We ran r2SCAN ΔSCF on r2SCAN+rVV10 geometries on a surface Hf atom (bonded to 3 O and 4 F, and to I of the adsorbate; 2.3 Å below the adsorbate-free surface's top heavy atom) beside intact adsorbed HfI4 on fluorinated monoclinic HfO2(-111), with 18.3 F per nm² (coverage 0.76 per nm²) (remark: its lab check passed, but had no case like this; the surface is metastable, as it has a lower form; at best metastable, as a reacted form is lower; a bond of the surface opens; less sure, as electrons probably drifted into a level that the hole pulls down; less sure for a transition metal in a compound) and found that its XPS chemical shift of Hf 4f7/2 from the substrate component is 0.63 eV and its final-state contribution to the Hf 4f7/2 core-level shift relative to the substrate peak is -0.26 eV.